compound; system; functional; remark; result
H-terminated Si(001)-(2×1) except at the reaction site; reaction H* + Cl* → HCl(g) (recombinative desorption) at neighbouring atoms of two dimers in one row (Si-H and Ge-Cl), 2.36 nm² cell; transition-state theory on HSE06-D3(BJ)//r2SCAN+rVV10; "r2SCAN+rVV10 missed its lab check on barriers; a lower path may exist; the saddle may be that of another motion"; "decadic logarithm of the kinetic constant for passing over the barrier, k in s⁻¹, at 400 °C -5.1; decadic logarithm of the kinetic constant for passing over the barrier, k in s⁻¹, at 600 °C -0.5; decadic logarithm of the kinetic constant for passing over the barrier, k in s⁻¹, at 800 °C 2.3; decadic logarithm of the kinetic constant for passing over the barrier, k in s⁻¹, at 1000 °C 4.3"
SiO2 (amorphous, Si-CH3 coverage 4.1 nm⁻²); etch step (*O)2Si(CH3)2 + HF(g) + H2O(g) → (*O)SiF(CH3)2 + *OH + H2O(g) (HF breaking the Si-O back bond, with H2O as the proton's relay), at the Si that starts bonded to O at 1.64, O at 1.65, C at 1.84 and C at 1.85 Å, whose 1.65 Å bond breaks, 1.45 nm² cell; transition-state theory on HSE06-D3(BJ)//r2SCAN+rVV10 with a CCSD(T) cluster correction; "r2SCAN+rVV10 missed its lab check on barriers; a lower adsorbed state, with the proton already passed, may exist; may include the release of crowding strain; one patch of a glass that a learned potential made; one site of one small amorphous model"; "log10 of the rate constant in s⁻¹ for passage from the adsorbed state through the TS at 25 °C -14.1; log10 of the rate constant in s⁻¹ for passage from the adsorbed state through the TS at 250 °C -3.5; log10 of the rate constant in s⁻¹ for passage from the adsorbed state through the TS at 600 °C 2.0"
otherwise clean Si(001)-2×1; "reaction SiH2CH3* → SiH(CH3)* + H* (decomposition of an adsorbed fragment; the group's H moves to a surface Si atom that is bonded to its site, and its Si atom bonds to a surface Si atom that is bonded to its site) at neighbouring atoms of two dimers in one row (Si-SiH2CH3 and Si-H), 2.36 nm² cell"; transition-state theory on r2SCAN+rVV10; "this method missed its lab check on barriers; a bare dimer is flat rather than buckled in some state"; "decadic logarithm of the kinetic constant for passing over the barrier, k in s⁻¹, at 400 °C 8.1; decadic logarithm of the kinetic constant for passing over the barrier, k in s⁻¹, at 600 °C 9.0; decadic logarithm of the kinetic constant for passing over the barrier, k in s⁻¹, at 800 °C 9.6; decadic logarithm of the kinetic constant for passing over the barrier, k in s⁻¹, at 1000 °C 10.0"
(0001) surface of β-Si3N4 terminated by NH2 (6.0 nm⁻²) and NH (6.0 nm⁻²); "etch step (*N)2(*NH)Ti(NH2) + HF(g) + H2O(g) → (*N)2(*NH)TiF + H2O(g) + NH3(g) (HF replacing NH2, with H2O as the proton's relay; Ti in place of the reacting Si atom), 1.50 nm² cell"; transition-state theory on HSE06-D3(BJ)//r2SCAN+rVV10 with a CCSD(T) cluster correction; r2SCAN+rVV10 missed its lab check on barriers; "log10 of the rate constant in s⁻¹ for passage from the adsorbed state through the TS at 25 °C 10.9; log10 of the rate constant in s⁻¹ for passage from the adsorbed state through the TS at 250 °C 11.6; log10 of the rate constant in s⁻¹ for passage from the adsorbed state through the TS at 600 °C 12.0"
hydroxylated m-HfO2(-111) (2.3 terminal OH nm⁻², 2.3 bridging OH nm⁻²); "reaction O-H* + O-HfBr3* → (O)2HfBr2* + HBr (later ligand exchange; following O-H* + HfBr4 → O-HfBr3* + HBr; the grafted Hf is bonded to two O and one OH of the surface), 1.31 nm² cell"; transition-state theory on ωB97M-V//r2SCAN+rVV10; "r2SCAN+rVV10 missed its lab check on barriers; a lower path may exist; other bonds change too; the products lie above the transition state; the saddle may be that of another motion"; "decadic logarithm of the kinetic constant for passing over the barrier, k in s⁻¹, at 100 °C -14.3; decadic logarithm of the kinetic constant for passing over the barrier, k in s⁻¹, at 200 °C -8.5; decadic logarithm of the kinetic constant for passing over the barrier, k in s⁻¹, at 300 °C -4.6; decadic logarithm of the kinetic constant for passing over the barrier, k in s⁻¹, at 400 °C -2.0"
hydroxylated β-Ga2O3(010), with 5.8 terminal OH and 5.8 bridging OH per nm²; etch step *Ga + *OH + HF(g) → *Ga-F + H2O(g) (HF turning OH into H2O), 1.37 nm² cell; transition-state theory on RPBE//r2SCAN+rVV10; "not checked against measurements; the products lie above the transition state"; "log10 of the rate constant in s⁻¹ for passage from the adsorbed state through the TS at 25 °C 8.5; log10 of the rate constant in s⁻¹ for passage from the adsorbed state through the TS at 250 °C 10.4; log10 of the rate constant in s⁻¹ for passage from the adsorbed state through the TS at 600 °C 11.4"
Ti(0001) at a terrace loading of 5.1 Cl/nm²; etch step *TiCl2 + *Cl → TiCl3(g) (the Ti is an adatom, and takes Cl from the terrace), 1.19 nm² cell; transition-state theory on RPBE//r2SCAN+rVV10; "not checked against measurements; a higher saddle may lie on the way; its electronic state is in doubt; r2SCAN+rVV10's magnetism here may be an artefact; the products lie above the transition state"; "decimal logarithm of the rate constant for surmounting the barrier (s⁻¹) at T = 25 °C 7.9; decimal logarithm of the rate constant for surmounting the barrier (s⁻¹) at T = 250 °C 10.0; decimal logarithm of the rate constant for surmounting the barrier (s⁻¹) at T = 600 °C 11.1"
clean Ge(001)-(2×1) apart from the reaction site; reaction Cl* + H* → HCl(g) (recombinative desorption) at the two atoms of one dimer (Ge-Cl and Ge-H), 2.56 nm² cell; transition-state theory on HSE06-D3(BJ)//r2SCAN+rVV10; "r2SCAN+rVV10 missed its lab check on barriers; the products lie above the transition state"; "decadic logarithm of the kinetic constant for passing over the barrier, k in s⁻¹, at 300 °C -0.8; decadic logarithm of the kinetic constant for passing over the barrier, k in s⁻¹, at 400 °C 1.3; decadic logarithm of the kinetic constant for passing over the barrier, k in s⁻¹, at 500 °C 2.8"
amorphous InGaZnO4 with 6.9 OH/nm²; "reaction O-SnBr3* + H2O → O-SnBr2(OH)* + HBr (co-reactant's ligand exchange; following O-H* + SnBr4 → O-SnBr3* + HBr; the grafted Sn is bonded to two O of the surface), 1.16 nm² cell"; transition-state theory on ωB97M-V//r2SCAN+rVV10; "r2SCAN+rVV10 missed its lab check on barriers; a lower path may exist; one patch of a glass that a learned potential made; the barrier may be largely the molecule's release from another site; the products lie above the transition state; the saddle may be that of another motion"; common logarithm of the rate constant in s⁻¹ for the adsorbed reactant to cross the barrier at 400 °C 2.6